crystal; symmetry; case; method; remark; result
YTlSSe; P6₃mc, #186; substitutional Br on the S site, 1 in 8; DFT (PBEsol); doubtful: the moment doesn't fit the electron count, so bands are partly filled on this k-mesh; "net spin magnetization integrated over the cell 0.777 μB; largest local magnetic moment (spin contribution) 0.065 μB"
AgCu₂BiF₈; I422, #97; neutral Ag antisite on the Cu site, 24-atom cell; DFT-LDA; -; "net spin magnetization integrated over the cell 0.000 μB; largest local magnetic moment (spin contribution) 0.000 μB"
L12 FePd₃; -; substitutional Rh on the Pd site, 1 in 24; BLYP; doubtful; net spin magnetization integrated over the cell 33.5 μB
CsRbCd2P2; P-3m1; C substituting for P, 1 in 8; PBEsol+D3(BJ); doubtful; "net spin magnetization integrated over the cell 0.405 μB; largest local magnetic moment (spin contribution) 0.038 μB"
Sr₆SeTe₅; C2/m, #12; substitutional Bi on the Te site (site 1 of 3), 1 in 15; DFT (PBEsol); -; "net spin magnetization integrated over the cell 0.998 μB; largest local magnetic moment (spin contribution) 0.415 μB"
8H-CdI₂; P3m1, #156; substitutional Se on the I site (site 2 of 8), 1 in 24; r2SCAN+D3(BJ); -; "net spin magnetization integrated over the cell 1 μB; largest local magnetic moment (spin contribution) 0.564 μB"
beta-TaNO; P21/c; Ru substituting for Ta, 1 in 8; DFT (PBEsol); -; "net spin magnetization integrated over the cell 1 μB; largest local magnetic moment (spin contribution) 0.612 μB"
Al6C3N2; R-3m; Ir substituting for Al (next to 1 N), 1 in 24; TM; doubtful: the moment doesn't fit the electron count, so bands are partly filled on this k-mesh; "net spin magnetization integrated over the cell 0.904 μB; largest local magnetic moment (spin contribution) 0.355 μB"
γ-InSe; R3m; Ni substituting for In (site 2 of 2), 1 in 14; DFT (r2SCAN); doubtful: the moment doesn't fit the electron count, so bands are partly filled on this k-mesh; "net spin magnetization integrated over the cell 1.25 μB; largest local magnetic moment (spin contribution) 0.959 μB"
InAl7P6As2; Cm; S substituting for As (site 1 of 2), 1 in 4; DFT-LDA; doubtful; "net spin magnetization integrated over the cell 0.000 μB; largest local magnetic moment (spin contribution) 0.000 μB"
hexagonal delafossite YCuO₂; -; substitutional Ce on the Y site, 1 in 8; DFT (PBEsol); -; "net spin magnetization integrated over the cell 1 μB; largest local magnetic moment (spin contribution) 0.787 μB"
zinc-blende GaN; F-43m; Cr substituting for Ga, 12.5% Cr; DFT-LDA; -; "net spin magnetization integrated over the cell 2.984 μB; largest local magnetic moment (spin contribution) 2.819 μB"
Ta₄Co₅Sb₅; I4̄, #82; substitutional Fe on the Co site (7-fold site), 1 in 10; DFT (PBEsol); -; "net spin magnetization integrated over the cell 1 μB; largest local magnetic moment (spin contribution) 0.809 μB"
cooperite (PtS); -; substitutional vanadium on the Pt site, 1 in 16; hybrid DFT (HSE06); doubtful; net spin magnetization integrated over the cell 3 μB
Ca2NCl; P63/mmc; neutral N vacancy, 32-atom cell; DFT (PBEsol); doubtful; "net spin magnetization integrated over the cell 0.266 μB; largest local magnetic moment (spin contribution) 0.010 μB"
TlCdCl₃; Imma, #74; substitutional Hg on the Tl site, 1 in 6; DFT (r2SCAN); -; "net spin magnetization integrated over the cell 1 μB; largest local magnetic moment (spin contribution) 0.487 μB"
TaP; I4₁md, #109; substitutional Mn on the Ta site, 25% Mn; optB88-vdW; -; "net spin magnetization integrated over the cell 1.936 μB; largest local magnetic moment (spin contribution) 2.333 μB"
YSiTe₃; P3̄1m, #162; substitutional Sb on the Te site, 1 in 18; TASK; -; "net spin magnetization integrated over the cell 0.998 μB; largest local magnetic moment (spin contribution) 0.318 μB"
BaBr₂F₈; I4̄, #82; neutral Br vacancy, 44-atom cell; TASK; -; "net spin magnetization integrated over the cell 3 μB; largest local magnetic moment (spin contribution) 0.573 μB"
BaTiAs₂O₈; C2/m, #12; substitutional Si on the As site, 1 in 8; N12; -; "net spin magnetization integrated over the cell 1.002 μB; largest local magnetic moment (spin contribution) 0.606 μB"
Sr₂TlSbO₆; R3̄, #148; neutral Sr vacancy, 30-atom cell; BLYP+D3; -; "net spin magnetization integrated over the cell 1.988 μB; largest local magnetic moment (spin contribution) 0.338 μB"
ordered Cd₀.₆Zn₀.₄S₀.₂Se₀.₈; Cm, #8; neutral Cd vacancy (next to 3 S and 1 Se), 30-atom cell; DFT (PBEsol); doubtful: the moment doesn't fit the electron count, so bands are partly filled on this k-mesh; "net spin magnetization integrated over the cell 0.861 μB; largest local magnetic moment (spin contribution) 0.137 μB"
La₂W₂O₉; P1̄, #2; substitutional Sr on the La site (site 2 of 2), 1 in 4; SOGGA; -; "net spin magnetization integrated over the cell 0.999 μB; largest local magnetic moment (spin contribution) 0.445 μB"
ScInO₃; R3, #146; substitutional H on the O site (site 2 of 2), 1 in 24; DFT (r2SCAN); -; "net spin magnetization integrated over the cell 1 μB; largest local magnetic moment (spin contribution) 0.169 μB"
PdSnSe₃; C2/m, #12; neutral Pd vacancy, 30-atom cell; PBEsol+SOC; doubtful: the moment doesn't fit the electron count, so bands are partly filled on this k-mesh; "net spin magnetization integrated over the cell 1.776 μB; largest local magnetic moment (spin contribution) 0.219 μB; largest absolute orbital contribution to an atom's magnetic moment 0.007 μB"
YVO₄; I4₁/amd, #141; substitutional Pt on the vanadium site, 16.7% Pt; MS-B86bl; -; "net spin magnetization integrated over the cell 1.002 μB; largest local magnetic moment (spin contribution) 0.443 μB"
ZnN₆; P1, #1; substitutional Ag on the Zn site, 1 in 4; DFT (r2SCAN); -; "net spin magnetization integrated over the cell 1 μB; largest local magnetic moment (spin contribution) 0.310 μB"
thortveitite-type Sc₂Ge₂O₇; C2/m, #12; substitutional Ti on the Sc site, 1 in 6; DFT (PBEsol); -; "net spin magnetization integrated over the cell 0.926 μB; largest local magnetic moment (spin contribution) 0.441 μB"
K₃Ta₂NbO₉; Cmmm, #65; neutral Ta vacancy, 30-atom cell; TM; -; "net spin magnetization integrated over the cell 5 μB; largest local magnetic moment (spin contribution) 0.843 μB"
double perovskite LiLa₂ReO₆; -; neutral Li antisite on the La site, 40-atom cell; DFT (r2SCAN); -; "net spin magnetization integrated over the cell 6 μB; largest local magnetic moment (spin contribution) 0.998 μB"
RbCuCl₃; I4/mmm, #139; neutral O interstitial, 30-atom cell; DFT (PBEsol); doubtful; "net spin magnetization integrated over the cell 0.205 μB; largest local magnetic moment (spin contribution) 0.057 μB"
Sn₂PtS₃Se₃; P3m1, #156; substitutional Ga on the Sn site (site 1 of 2), 12.5% Ga; PBEsol+D3(BJ); doubtful: it relaxed to a cell whose proportions differ from the given one's by over 8%; "net spin magnetization integrated over the cell 0.499 μB; largest local magnetic moment (spin contribution) 0.034 μB"